DFT results

* orthorhombic ordered W₀.₅Mo₀.₅N in No. 25: PET-OMat-S (machine-learned potential) volume 10.3 A^3/atom